{"formula": "amorphous InGaZnO4", "case": "In atom (neighbours O at 2.06, 2.07, 2.16, 2.22 and 2.25 Å; nearest metal In at 3.15 Å; 4.41 Å from the defect) at an O vacancy (charge +1; the missing O was bonded to 1 In, 1 Ga and 1 Zn; nearest metals Ga at 1.7 Å, Zn at 2.1 Å, In at 2.2 Å, Zn at 2.8 Å and Zn at 3.0 Å)", "xc": "HSE06 on r2SCAN geometries", "remark": "a learned potential made the glass; this form is never the stable one in HSE06", "net s spin on the atom (in its PAW sphere) [electrons]": 0.002, "net p spin on the atom (in its PAW sphere) [electrons]": 0.001, "net d spin on the atom (in its PAW sphere) [electrons]": 0.000}
{"formula": "amorphous gallium-zinc oxide (1:1 Ga:Zn)", "case": "Ga atom (neighbours O at 1.81, 1.82, 1.85 and 1.91 Å; nearest metal Zn at 2.97 Å; 4.33 Å from the defect) at an O vacancy (charge +1; the missing O was bonded to 3 Ga; nearest metals Ga at 1.6 Å, Ga at 1.9 Å, Ga at 2.7 Å, Zn at 3.2 Å and Zn at 3.2 Å)", "xc": "LAK on r2SCAN geometries", "remark": "a learned potential made the glass; this form is never the stable one in HSE06", "net s spin on the atom (in its PAW sphere) [electrons]": 0.001, "net p spin on the atom (in its PAW sphere) [electrons]": 0.002, "net d spin on the atom (in its PAW sphere) [electrons]": 0.002}